First-principles data

| Compound | System | Method | Remark | Result |
|---|---|---|---|---|
| Si dangling bond backed by two C and one N near the nitrided SiO2/4H-SiC(11-20) interface | 0.6 Å into the 4H-SiC from interface 1, total charge 0, reaction: Si-H + NH3 → Si-NH2 + H2 | RPBE | one path at one site in one model; not checked against measurements | forward activation energy 3.20 eV; backward barrier 3.93 eV; energy of reaction (final minus initial state) -0.73 eV |
| Si dangling bond backed by two O and one Si near the SiO2/Si(110) interface | 1.4 Å into the amorphous SiO2 from interface 1, total charge 0, reaction: Si-H + H2O → Si-OH + H2 | HISS | one path at one site in one model; not checked against measurements | forward activation energy 1.89 eV |